When the reaction Ru(tmm)(CO)3 → Ru(tmm)(CO)2* + CO* (Ru(tmm)(CO)3 = tricarbonyl(trimethylenemethane)ruthenium) at a full inhibitor layer of butanethiol (bound by BuSH → C4H9S* + ½ H2; 6.1 per nm²) on bare W(110) surface (1.48 nm² cell, gas at 10 Pa) is calculated with transition-state theory on r2SCAN+rVV10 (remark: not checked against measurements; from a constrained structure, not a true saddle; the inhibitors move aside, over an unknown barrier; the top may be a constrained point on the way into the layer; with estimated vibrations), the log10 of the pre-exponential factor for the reaction from the adsorbed state in s⁻¹ at 250 °C is 10.3 and the log10 of the surface reaction rate constant relative to the adsorbed state, k in s⁻¹, T = 250 °C is -44.7. When the reaction Ru(EtCp)2 → Ru(EtCp)* + EtCp* (Ru(EtCp)2 = bis(ethylcyclopentadienyl)ruthenium) at a full inhibitor layer of butanoic acid (bound by nPrCOOH → C4H7O2* + ½ H2; 6.1 per nm²) on bare Cu(111) surface (1.48 nm² cell, gas at 10 Pa) is calculated with transition-state theory on r2SCAN+rVV10 (remark: not checked against measurements; a surface atom is drawn up, over an unknown barrier; from a constrained structure, not a true saddle; the inhibitors move aside, over an unknown barrier; with estimated vibrations), the log10 of the pre-exponential factor for the reaction from the adsorbed state in s⁻¹ at 250 °C is 13.9 and the log10 of the surface reaction rate constant relative to the adsorbed state, k in s⁻¹, T = 250 °C is -28.8. We ran transition-state theory on r2SCAN+rVV10 on the reaction [C4H9S]* + Ru(EtCp)(NC4H4) → EtCp* + [C4H9S]Ru(NC4H4) (Ru(EtCp)(NC4H4) = (ethylcyclopentadienyl)(pyrrolyl)ruthenium) at a full inhibitor layer of butanethiol (bound by BuSH → C4H9S* + ½ H2; 5.6 per nm²), less one molecule per cell, on bare TiN(100) (1.78 nm² cell, gas at 10 Pa) (remark: not checked against measurements; from a constrained structure, not a true saddle; its electronic state is in doubt; the reference layer relaxed to a lower form; with estimated vibrations) and found that its log10 of the pre-exponential factor for the reaction from the adsorbed state in s⁻¹ at 250 °C is 13.1 and its log10 of the surface reaction rate constant relative to the adsorbed state, k in s⁻¹, T = 250 °C is -30.4. When the reaction O-H* + Ru(EtCp)2 → O-Ru(EtCp)* + EtCpH (Ru(EtCp)2 = bis(ethylcyclopentadienyl)ruthenium) at a full inhibitor layer of (dimethylamino)trimethylsilane (bound by SiMe3(NMe2) + H* → SiC3H9* + C2H7N; 3.1 per nm²) on OH-terminated monoclinic HfO2(-111) (2.3 terminal and 2.3 bridging OH nm⁻²) (1.31 nm² cell, gas at 10 Pa) is calculated with transition-state theory on r2SCAN+rVV10 (remark: not checked against measurements; crowded by its periodic images; from a constrained structure, not a true saddle; with estimated vibrations), the log10 of the pre-exponential factor for the reaction from the adsorbed state in s⁻¹ at 250 °C is 13.2 and the log10 of the surface reaction rate constant relative to the adsorbed state, k in s⁻¹, T = 250 °C is -45.4.